Pb4CoCuAg2N2 (I4/mmm) by SevenNet-l3i5 (machine-learned potential) → Voigt–Reuss–Hill shear modulus 11.17 GPa, Young's modulus (Voigt–Reuss–Hill average) 31.62 GPa, C$_{11}$ 61.71 GPa, C$_{12}$ 54.20 GPa, C$_{13}$ 38.25 GPa, C$_{33}$ 223.1 GPa
3R-WS2 (R3m), at 1.5 GPa by LMBJ → calculated minimum direct band gap 2.006 eV; vs lab value: WS2 (3R, R3m) at ambient pressure: smallest direct gap 2.06 eV (77 K, A exciton transition energy, exciton binding not added)
L12 Pd$_3$Ag by r2SCAN → volume per atom 15.4 Å³ per atom
Ga$_5$NAs$_4$ (R3m) by r²SCAN+rVV10 → density of states N(E) averaged over approximately E$_F$ ± 0.2 eV 0.056 states/eV per atom